Simulation summary

## Rh$_{7}$Mn$_{6}$CoLa$_{2}$O$_{24}$ [R$\bar{3}$]
HSE06 results
magnetic moment per atom: 0.00 μB per atom

## corundum-type titanium(III) oxide [R$\bar{3}$c]
r2SCAN+rVV10 results
shear modulus: 97 GPa
elastic modulus (E): 256 GPa
measured: shear modulus = 93.92 GPa (α-Al2O3 type, 300 K, Hill average of single-crystal constants, ultrasonic pulse)

## PdCaSi [P2$_{1}$/c]
r²SCAN results
calculated electronic band gap: 0.00 eV

## Cu3Au-type Pd$_{3}$Mn
r²SCAN results
calculated density: 10.44 g/cc
E$_{hull}$ (compound itself excluded from the hull): -1 meV/atom
cohesive energy: 4.24 eV atom⁻¹
N(E$_{F}$): 0.79 per eV per atom

## AuAg$_{3}$S$_{2}$ [R$\bar{3}$m]
r²SCAN results
calculated electronic band gap: 1.95 eV

## Ni$_{7}$CoSi$_{8}$ [P$\bar{1}$]
RPBE results
N adsorption energy (RPBE): -0.07 eV

## Mg$_{11}$Ba$_{6}$F$_{34}$ [P$\bar{1}$]
r²SCAN results
magnetic moment per atom: 0.00 μB per atom

## Gd$_{3}$Te$_{4}$ [C2/m]
r²SCAN results
incompressibility: 36 GPa

## AlHg$_{2}$CuTe$_{4}$(010) slab [Pmn2$_{1}$]
r2SCAN+rVV10 results
electron affinity (semilocal DFT): 4.39 eV
ionisation potential from a semi-local functional: 4.91 eV

## Tl$_{3}$BS$_{3}$ [P2$_{1}$/m]
r2SCAN+rVV10 results
incompressibility: 24 GPa

## Ti$_{4}$BaO$_{6}$ [P4/mmm]
r2SCAN+U results
incompressibility: 175 GPa

## BiSb$_{3}$Se$_{6}$ [P2$_{1}$/m]
r2SCAN+rVV10 results
cell volume per atom: 27.9 A^3/atom